First-principles data

Formula  Case  Functional  Remark  Defect formation energy at the boundary minus that of the same defect in bulk CoSi [eV]
diffusion of the Si self-interstitial along the coincidence interface of B20 CoSi(001) with N-terminated TiN(111)  matched at 6:15 surface cells, rotated by 0°, TiN strained by 1.5% and -2.4%  DFT (PBEsol)  the same calculation in r2SCAN missed its lab check; an idealized interface; the defect's lowest form includes an antisite, and might come apart; not relaxed in its magnetic state; the interface was relaxed in a higher electronic state  -5.66